1. MgNi (space group P4/mmm): HSE03 computed electronic band gap 0.00 eV
2. InAl2P3 (space group Imm2), at 1 GPa: hybrid DFT (HSE06) computed electronic band gap 2.21 eV
3. InTl2RbBr4 (space group No. 10): DD-r²SCANH computed electronic band gap 3.49 eV
4. TiP (titanium phosphide) (space group No. 225): optB88-vdW volume per atom 15.6 Å³ per atom